Simulation summary

When NaHgPO4 in Cmcm, No. 63 is calculated with DFT (r2SCAN), the average volume per atom is 12.7 Å3/atom. When Ba3Mo2O7 in I4/mmm, No. 139 is calculated with DFT (r2SCAN), the average volume per atom is 14.8 Å3/atom. We ran DFT (r2SCAN) on ZnAl2GeN4 in I-42m, No. 121 and found that its volumetric mass density is 4.73 g cm⁻³, its ΔE vs. competing phases is 9 meV/atom and its cohesive energy of the solid is 4.93 eV/atom. We ran RPBE on Ge23O44(CO4) in C2, No. 5 (compare: mixture) and found that its V0 (RPBE) is 14.69 Å3/atom and its formation energy computed using the RPBE functional is -1.423 eV/atom. We ran r2SCAN+rVV10 on Ag2SiF6 in P-3m1, No. 164 and found that its E_form is -2.49 eV/atom. When Sc5Sb4S in I4/mmm, No. 139 is calculated with DFT (r2SCAN), the E_form is -1.27 eV/atom. When Li3URh4 in P4/mmm, No. 123 is calculated with DFT (r2SCAN), the volumetric mass density is 9.90 g cm⁻³, the ΔE vs. competing phases is 28 meV/atom, the cohesive energy of the solid is 4.41 eV/atom and the DOS at the Fermi level is 0.45 per eV per atom. When TiSi17N24 in Pm, No. 6 is calculated with DFT (r2SCAN), the E_form is -1.28 eV/atom.